First-principles data

Q: What does HSE12s give for Ba6CaMg in I4/mmm?
A: The electronic density of states near the Fermi level (within about 0.2 eV) is 1.293 states/eV per atom.

Q: What does PBEsol+D3(BJ) give for a (100)-oriented surface of Na2TlPO4 in I-42m (film 8.4 angstroms in thickness)?
A: The IP is 5.34 eV.

Task: estimate the MS1 result for bromine at the sulfur position (site 4 of 4) in TaPt3S4Se4 in P3m1 (sublattice concentration 1/12) (remark: doubtful: it includes the strain energy of another functional's geometry).
Answer: substitution energy -0.06 eV

Task: estimate the TASK result for a (010)-oriented surface of SrSn5 in Immm (film 13.9 angstroms in thickness) (remark: doubtful: the k-mesh, or the interpolation on it, may be too coarse).
Answer: work function φ 3.59 eV

Task: estimate the MACE-MPA-0 (machine-learned potential) result for C substituting for N (site 4 of 6) in Hf3Ta2NbN6 in P3m1 (1 in 24).
Answer: substitution energy 1.40 eV

Task: estimate the r2SCAN+D4 result for the (100) surface of SrAu2SiSe4 in I222 (9.8 Å film).
Answer: surface formation energy 0.61 J/m2

Q: What does HSE06 give for the (010) surface of Sc2Ge2Se5 in Cm (5.5 Å film)?
A: The IP is 5.52 eV.

Task: estimate the PBEsol result for phosphorus at the sulfur position (next to 3 Cr and 1 Mg) in Mg2InCr3S8 in R-3m (sublattice concentration 1/16) (remark: not the ground state).
Answer: substitution energy 2.08 eV

Task: estimate the HISS result for a (11-20)-oriented surface of strontium fluorotitanate in R-3m (film 10.7 angstroms in thickness).
Answer: IP 11.88 eV

Task: estimate the PBEsol result for a (100)-oriented surface of Cs3AuGe4 in Pmmn (film 14.2 angstroms in thickness).
Answer: electron affinity 2.01 eV

Task: estimate the r2SCAN result for lutetium at the scandium position in NaCl-type scandium monoselenide (sublattice concentration 1/16).
Answer: a-axis lattice constant 5.473 Å, average nearest-neighbor distance at the 6-coordinate dopant site 2.762 Å and change in cell volume per atom 0.634 %

Q: What does LDA give for ordered Sn0.5Ge0.5S0.5Se1.5 in P2_1/m?
A: The cell volume per atom is 22.4 Å^3/atom.

Q: What does r2SCAN+rVV10 give for a sheet of ScSiTe3 in P-31m (1 layer) (remark: doubtful: it includes the strain energy of another functional's geometry)?
A: The formation energy per atom is -0.74 eV per atom.

Task: estimate the HSE06 result for Ir4Pt4CuNi5 in P-1.
Answer: electronic density of states near the Fermi level (within about 0.4 eV) 0.486 states/eV per atom, spin polarization P close to the Fermi level -7.43 % and maximum site-projected spin moment 1.342 Bohr magnetons

Task: estimate the WC result for the (110) surface of HfZrAg2 in P4mm (9.7 Å film).
Answer: work function φ 3.90 eV

Task: estimate the HSE06 result for the (110) surface of Cd2OS in I-42d (5.8 Å film).
Answer: IP 6.40 eV

Task: estimate the PBEsol result for lead at the aluminum position in K2H2AlOF5 in Cmcm (sublattice concentration 1/4).
Answer: calculated largest gap near EF 4.284 eV and calculated E_LUMO − E_HOMO 0.304 eV

Q: What does r2SCAN give for cadmium at the gallium position (site 7 of 7) in Ga7P2As3Sb2 in P1 (sublattice concentration 1/14)?
A: The substitution energy is 0.83 eV.

Task: estimate the r2SCAN result for Nb6SnPb in Pm-3.
Answer: formation energy per atom -0.10 eV per atom

Task: estimate the PBEsol+SOC result for Se substituting for Cl (6-fold site) in CsLiCl2 in P4/nmm (1 in 16).
Answer: cell spin magnetic moment 1 Bohr magnetons, maximum site-projected spin moment 0.484 Bohr magnetons and maximum magnitude of the site-projected orbital moment 0.441 Bohr magnetons

Q: What does r2SCAN give for the (110) surface of Sr2MgAu in P4/mmm (16.1 Å film)?
A: The surface formation energy is 0.51 J/m2.

Task: estimate the PBEsol+DMFT result for Fe8Pt in I4/mmm.
Answer: largest persistent d-electron local moment in the paramagnet 1.975 Bohr magnetons and instantaneous d-shell moment (maximum over sites) 2.439 Bohr magnetons

Q: What does HSE12s give for a (100)-oriented surface of Co2WSi2 in I4/mmm (film 3.5 angstroms in thickness)?
A: The calculated E_gap is 0.00 eV.

Q: What does TASK give for PH4Br in P4/nmm?
A: The hole effective mass (harmonic mean over directions) is 2.495 m0.

Task: estimate the r2SCAN+SOC result for the (101) surface of PtAl4Ge in P4/mmm (13.8 Å film) (remark: doubtful: it includes the strain energy of another functional's geometry).
Answer: surface formation energy 0.97 J/m2

Q: What does r2SCAN+rVV10 give for a neutral native nitrogen interstitial in PbC2N2S2 in C2/c (28 atoms/cell)?
A: The cell spin magnetic moment is 1 Bohr magnetons and the maximum site-projected spin moment is 0.196 Bohr magnetons.

Task: estimate the MS-PBEl result for a neutral indium-site vacancy in AgIn2 in Fm-3m (24-atom cell, In-rich growth conditions) (remark: doubtful: it includes the strain energy of another functional's geometry).
Answer: E_form 1.05 eV

Q: What does r2SCAN give for In5Al2Sb7 in P1?
A: The a-axis lattice constant is 6.442 Å, the length of lattice vector b is 7.884 Å and the lattice constant c is 10.18 Å.

Q: What does r2SCAN+rVV10 give for a sheet of InGa5TeSe5 in Cm (2 layers) (remark: doubtful)?
A: The electron affinity is 3.84 eV.

Task: estimate the r2SCAN result for a neutral germanium-on-nickel antisite in PdNiGe in P4/nmm (24 atoms/cell) (remark: doubtful: the result may have an error that comes from the set-up or the analysis).
Answer: average outward displacement of the defect's nearest neighbors 0.044 Å

Q: What does revTPSS give for a neutral Cr vacancy in VWCr2 in Fm-3m (32-atom cell)?
A: The electronic density of states near the Fermi level (within about 0.4 eV) is 0.728 states/eV per atom.

Task: estimate the r2SCAN+D3(BJ) result for a neutral selenium-on-germanium antisite in ordered Sn0.5Ge0.5SSe in P3m1 (24 atoms/cell).
Answer: average outward displacement of the defect's nearest neighbors 0.087 Å and maximum host-atom displacement 0.107 Å